DFT results

A (100)-oriented surface of tetragonal cesium nickel hydride (Cs<sub>2</sub>NiH<sub>4</sub>) in I4/mmm (12.2 Å film) was studied in DFT-PBEsol, where its calculated direct band gap equals 1.334 eV.
Within DFT-r2SCAN, a Cu substitutional on Mn (Cu<sub>Mn</sub>) in hexagonal intermetallic MnIr<sub>3</sub> in P-6m2 (1 in 9) is found to have an energy of substitution of 1.0 eV.
A Pd substitutional on Cu (Pd<sub>Cu</sub>) in tetragonal CaCu<sub>2</sub>S<sub>4</sub>Si in I-42m (1 in 8) was studied in PBEsol+DMFT, where its largest paramagnetic-state d-shell local moment at long times equals 0.028 Bohr magnetons and its maximum equal-time d-shell moment equals 0.418 Bohr magnetons.
Within DFT-r2SCAN, a neutral vacancy on the Mg sublattice (V<sub>Mg</sub>) (site 1 of 2) in orthorhombic intermetallic Mg<sub>2</sub>Au in Pnma (24-atom cell) is found to have a density of states N(E) averaged over approximately E<sub>F</sub> ± 0.4 eV of 0.323 states/eV per atom.
A neutral Se-on-Te antisite defect (Se<sub>Te</sub>) (next to 2 Mg and 2 Zn) in monoclinic MgSeTe<sub>3</sub>Zn<sub>3</sub> in Cm (32-atom cell, from the pure elements) was studied in DFT-HSE06 (remark: doubtful: it includes the strain energy of another functional's geometry), where its formation enthalpy equals -0.8 eV.
Within DFT-r2SCAN, Y substituting for Pt in PtN2 in Pa-3 (1 in 8) is found to have an a of 4.917 Å, an average nearest-neighbor distance at the 6-coordinate dopant site of 2.280 Å and an atomic volume change ΔΩ/Ω<sub>0</sub> of 5.630 %.
a (010)-oriented orthorhombic intermetallic MgPtPd<sub>4</sub> surface in Cmmm (17.4 Å film) was studied in HISS, where its work function equals 4.9 eV.
A Hf substitutional on Ti (Hf<sub>Ti</sub>) in tetragonal intermetallic TiCoPtAl in I-4m2 (1 in 8) was studied in DFT-r2SCAN, where its a equals 3.945 Å, its unit-cell parameter c equals 7.057 Å, its average nearest-neighbor distance at the 12-coordinate dopant site equals 2.740 Å and its atomic volume change ΔΩ/Ω<sub>0</sub> equals 1.263 %.
Within r2SCAN+SOC, a neutral Bi vacancy (site 1 of 2) in Sc4AsBi3 in Cmmm (32-atom cell, from the pure elements) (remark: doubtful: it includes the strain energy of another functional's geometry) is found to have a formation enthalpy of 2.6 eV.
A neutral vacancy on the Hf sublattice (V<sub>Hf</sub>) (site 2 of 2) in hexagonal hafnium zinc indium carbide (Hf<sub>4</sub>ZnInC<sub>2</sub>) in P-6m2 (32-atom cell) was studied in AM05, where its density of states N(E) averaged over approximately E<sub>F</sub> ± 0.4 eV equals 0.461 states/eV per atom.
Within DFT (LDA), a Bi substitutional on Sn (Bi<sub>Sn</sub>) in rhombohedral strontium tin oxide (Sr<sub>4</sub>SnO<sub>6</sub>) in R-3c (1 in 4) (remark: doubtful: it includes the strain energy of another functional's geometry) is found to have an energy of substitution of 3.1 eV.
Within rev-vdW-DF2, trigonal Hf<sub>3</sub>Se<sub>7</sub>TeZr in P3m1 is found to have a density of states N(E) averaged over approximately E<sub>F</sub> ± 0.4 eV of 0.191 states/eV per atom.
Within DFT-PBEsol, a Ni substitutional on Co (Ni<sub>Co</sub>) in orthorhombic plutonium cobalt silicide (PuCo<sub>2</sub>Si<sub>2</sub>) in Fmmm (1 in 12) is found to have an a of 5.384 Å, a cell parameter along the b axis of 5.394 Å, a unit-cell parameter c of 9.766 Å, an average nearest-neighbor distance at the 4-coordinate dopant site of 2.280 Å and an atomic volume change ΔΩ/Ω<sub>0</sub> of 0.097 %.
A neutral As vacancy in LaRhAsO in P4/nmm (32-atom cell, from the pure elements) was studied in rMS-RPBEl (remark: doubtful: it includes the strain energy of another functional's geometry), where its formation enthalpy equals 2.0 eV.
Within SCAN0, monoclinic ordered Cd<sub>0.75</sub>Zn<sub>0.25</sub>Te in Pm is found to have a calculated largest energy gap near the Fermi level of 2.456 eV and a calculated E<sub>LUMO</sub> − E<sub>HOMO</sub> of 2.456 eV.
Within PBE0, a Br substitutional on O (Br<sub>O</sub>) (site 1 of 3) in orthorhombic magnesium orthovanadate (Mg<sub>3</sub>V<sub>2</sub>O<sub>8</sub>) in Cmce (1 in 16) (remark: doubtful) is found to have a calculated largest energy gap near the Fermi level of 3.683 eV. As measured, undoped Mg3V2O8 (Cmce) has an optical gap of 3.85 eV (fundamental absorption boundary, optical absorption).
Zn substituting for Al (11-fold site) in Fe5Al8 in I-43m (1 in 16) was studied in DFT-PBEsol, where its energy of substitution equals 0.2 eV.
A neutral Te vacancy (next to 4 Zn) in MgZn2Te3 in I-4m2 (30-atom cell, from the pure elements) was studied in DFT-r2SCAN, where its formation enthalpy equals 3.4 eV.
Within DFT-PBEsol, Zr6IrSb2 in P-62m is found to have a stiffness matrix element C33 of 190.5 GPa, a stiffness matrix element C44 of 80.83 GPa and an isotropic Poisson ratio (VRH) of 0.282.
Within HSE12s, a Rh substitutional on Co (Rh<sub>Co</sub>) in rhombohedral magnesium cobalt copper oxide (Mg<sub>2</sub>Co<sub>3</sub>CuO<sub>8</sub>) in R3m (1 in 6) is found to have a calculated E<sub>LUMO</sub> − E<sub>HOMO</sub> of 1.055 eV, a total magnetization of the cell of 4 Bohr magnetons and a largest local spin magnetic moment μ<sub>spin</sub> of 0.871 Bohr magnetons.
monoclinic gallium tantalum telluride (Ga<sub>8</sub>TaTe<sub>7</sub>) in Pm (middle pair) was studied in r2SCAN+D3(BJ), where its shortest Ta···Ta pair distance d<sub>min</sub> equals 3.938 Å.
Within DFT-r2SCAN, Ga substituting for Zn (site 1 of 3) in Cu6Zn3Sn3S8Se4 in Cm (1 in 6) is found to have an energy of substitution of 0.8 eV.
Within PBEsol0, a Fe substitutional on In (Fe<sub>In</sub>) in tetragonal BIn<sub>2</sub>P<sub>3</sub> in I-4m2 (1 in 10) is found to have a largest local spin magnetic moment μ<sub>spin</sub> of 1.794 Bohr magnetons.
Within DFT-r2SCAN, Sr6AsP2At3 in C2/m is found to have a volume of 37 Å³/atom.
The (110) surface of BeHgS2 in I-42d (5.8 Å film) was studied in PBEsol+D3(BJ), where its EA equals 4.0 eV.
a (100)-oriented orthorhombic CGe<sub>3</sub> surface in Imm2 (9.3 Å film) was studied in DFT-PBEsol, where its work function equals 4.7 eV.
Within DFT-r2SCAN, Au2Cu3AgIn8 in P1 is found to have a volume of 21 Å³/atom.
a (11-20)-oriented trigonal CsIO<sub>6</sub>Pd surface in P312 (7.7 Å film) was studied in DFT-r2SCAN, where its IP equals 6.2 eV.
a (100)-oriented orthorhombic intermetallic HfZrSn surface in Pnma (11.7 Å film) was studied in r2SCAN+SOC, where its density of states N(E) averaged over approximately E<sub>F</sub> ± 0.2 eV equals 1.038 states/eV per atom.
Within DFT-HSE06, tetragonal sodium lithium chromium oxide (NaLi<sub>2</sub>CrO<sub>4</sub>) in I-42m is found to have a calculated E<sub>gap</sub> of 2.2 eV.
tetragonal intermetallic Sc<sub>3</sub>CoIn<sub>2</sub> in P4/mmm was studied in DFT-HSE06, where its density of states N(E) averaged over approximately E<sub>F</sub> ± 0.4 eV equals 0.297 states/eV per atom, its spin polarization around the Fermi energy equals 11.12 % and its largest local spin magnetic moment μ<sub>spin</sub> equals 1.793 Bohr magnetons.
Within DFT-HSE06, Pt2Ni2GeSi in P4mm is found to have a density of states N(E) averaged over approximately E<sub>F</sub> ± 0.4 eV of 0.109 states/eV per atom.